## Fe₃SnSe₂ (P6₃/mmc, no. 194)
rVV10 results
minimum optical phonon frequency ω_min at the Γ point (imaginary modes negative): 20.84 cm⁻¹

## Mn₂Co₄AlSi (R3̄m, no. 166)
PBEsol results
minimum optical phonon frequency ω_min at the Γ point (imaginary modes negative): 158.6 cm⁻¹

## AuAlSe₂ (I4̄2d, no. 122)
PET-MAD-S 1.6 (machine-learned potential) results
minimum optical phonon frequency ω_min at the Γ point (imaginary modes negative): -35.95 cm⁻¹

## Ta4C3P (R-3m)
HSE06 results
minimum optical phonon frequency ω_min at the Γ point (imaginary modes negative): 74.88 cm⁻¹

## Ag2CdSiS4 (Pmn21)
PET-OMAD-S (machine-learned potential) results
minimum optical phonon frequency ω_min at the Γ point (imaginary modes negative): 34.59 cm⁻¹

## Co₅Ge₂Si₃ (P2/m, no. 10)
MACE-MPA-0 (machine-learned potential) results
minimum optical phonon frequency ω_min at the Γ point (imaginary modes negative): 61.63 cm⁻¹

## TaVSi₂ (R3̄m, no. 166)
PET-MAD-S 1.6 (machine-learned potential) results
minimum optical phonon frequency ω_min at the Γ point (imaginary modes negative): 156.2 cm⁻¹

## C₃H₃N₃S₃ (P1̄, no. 2), at a pressure of 2 GPa
r2SCAN+D3(BJ) results
minimum optical phonon frequency ω_min at the Γ point (imaginary modes negative): 24.93 cm⁻¹

## Nb2Ag (P4/nmm)
SevenNet-l3i5 (machine-learned potential) results
minimum optical phonon frequency ω_min at the Γ point (imaginary modes negative): 80.77 cm⁻¹

## CoMn₂TiO₆ (R3, no. 146)
PBEsol results
minimum optical phonon frequency ω_min at the Γ point (imaginary modes negative): 161.0 cm⁻¹

## GdC₂ (C2/m, no. 12)
PET-OMat-S (machine-learned potential) results
minimum optical phonon frequency ω_min at the Γ point (imaginary modes negative): 94.16 cm⁻¹

## V₅Al₂C₃ (R3̄m, no. 166)
PBEsol results
minimum optical phonon frequency ω_min at the Γ point (imaginary modes negative): 96.77 cm⁻¹

## Co₂Pd₂Ni₃ (R3m, no. 160)
SevenNet-l3i5 (machine-learned potential) results
minimum optical phonon frequency ω_min at the Γ point (imaginary modes negative): 36.14 cm⁻¹

## LaPdCuLi (R3m)
PBEsol results
minimum optical phonon frequency ω_min at the Γ point (imaginary modes negative): 80.56 cm⁻¹

## Ru₃Ir₂Co₂ (R3̄m, no. 166)
MACE-MPA-0 (machine-learned potential) results
minimum optical phonon frequency ω_min at the Γ point (imaginary modes negative): 52.78 cm⁻¹

## V4GaC2As (P-6m2)
PBEsol results
minimum optical phonon frequency ω_min at the Γ point (imaginary modes negative): 109.1 cm⁻¹

## CdSiS (P3m1, no. 156)
rev-vdW-DF2 results
minimum optical phonon frequency ω_min at the Γ point (imaginary modes negative): 18.75 cm⁻¹

## V2CO (P63/mmc)
HSE06 results
minimum optical phonon frequency ω_min at the Γ point (imaginary modes negative): 88.09 cm⁻¹

## Co2PtNi4 (Imm2)
EAM (force field) results
minimum optical phonon frequency ω_min at the Γ point (imaginary modes negative): 61.11 cm⁻¹

## As2Se3, sheet, +1.2% biaxial strain in its plane
r2SCAN results
minimum optical phonon frequency ω_min at the Γ point (imaginary modes negative): 30.15 cm⁻¹

## Y₂Ga₂Ti₂N (I4/mmm, no. 139)
PET-MAD-S 1.6 (machine-learned potential) results
minimum optical phonon frequency ω_min at the Γ point (imaginary modes negative): -258.0 cm⁻¹

## Li₄UO₅ (I4/m, no. 87), +2.25% biaxial (001) strain at constant perpendicular cell length
HSE06 results
minimum optical phonon frequency ω_min at the Γ point (imaginary modes negative): 96.16 cm⁻¹

## H₈NC₃Cl (P2₁/c, no. 14), ε_[010] = +1.2%, uniaxial
r2SCAN+D3(BJ)-ATM results
minimum optical phonon frequency ω_min at the Γ point (imaginary modes negative): 32.49 cm⁻¹
average electronic part of the relative permittivity: 2.487
long-wavelength index of refraction (isotropic average): 1.577

## CsRuO₃ (R3̄m, no. 166)
SevenNet-l3i5 (machine-learned potential) results
minimum optical phonon frequency ω_min at the Γ point (imaginary modes negative): -108.3 cm⁻¹